DFT results

bare Pnma-NiSi(010) (shortest cell edge along b), surface Ni atom (bonded to 4 Si, and to C and Zn of the adsorbate; 0.3 Å above the adsorbate-free surface's top heavy atom) beside intact adsorbed ZnEt2, adsorbed at an areal density of 0.44/nm² by RPBE ΔSCF on r²SCAN+rVV10 geometries (remark: its lab check passed, but had no case like this; the thin slab distorts; the surface is metastable, as it has a lower form; at best metastable, as a reacted form is lower) -> Ni 2p3/2 BE shift from the substrate signal -0.63 eV